Computed values

half-Heusler LiCdP (F-43m, #216)
functional: DD-RSH-CAM with spin-orbit coupling
calculated difference between the lowest direct and fundamental band gaps (E_dir − E_g) in DD-RSH-CAM: 0.00 eV

rhombohedral CrTiN2 (R-3m, #166), double counting: fixed, bands: r2scan, kelvin: 600
functional: r2SCAN+DMFT at 600 K with a fixed double counting
proportion of states on the magnetic ions at the poorer edge of the DMFT band gap, defined as 0 if the gap is absent or set by a broad band: 0.00 %

NiAlBO4 (Pnma)
functional: r2SCAN+U
net magnetic moment μ: 0.0 μ_B/atom

monoclinic Au3BO4 (C2, #5)
functional: r²SCAN
G: 28 GPa
elastic modulus: 77 GPa